Simulation summary

CuAu-I ordered InGaAs2 [P-4m2, No. 115], Ag_{Ga}, In and Ga in alternate (001) planes (the real alloy is mostly random), charge 0, atom: As with 1 Ga at 2.42 Å, 1 Ag at 2.56 Å and 2 In at 2.61 Å, 2.6 Å from the defect by r²SCAN ΔSCF (remark: such values missed their lab check; the ground state's spin is unsure; one k-point can split like atoms by about 0.3 eV) → initial-state component of the arsenic 3d XPS chemical shift, referenced to the defect-free host -0.25 eV
Al2O3 on (110)-oriented In0.5Ga0.5As, As atom (bonded to 1 Si at 2.42 Å, 1 Ga at 2.49 Å and 1 In at 2.67 Å; bonded to the added Si; 0.6 Å into the In0.5Ga0.5As from the interface) at a Ga dangling bond (backed by three As) with Si in place of the Ga (charge +1; spin moment 1 μB; 1.0 Å into the In0.5Ga0.5As from the interface) in a stack by PBEsol ΔSCF on HSE06 geometries (remark: atoms' shifts narrowly missed their lab check; one small model of the interface; the alloy is an ordered stand-in) → As 3d ΔBE (initial-state part, ref. mean BE inside In0.5Ga0.5As without the defect) 0.25 eV, ΔE_B(As 3d), final-state component, referred to the average line inside the In0.5Ga0.5As in the defect-free structure -0.01 eV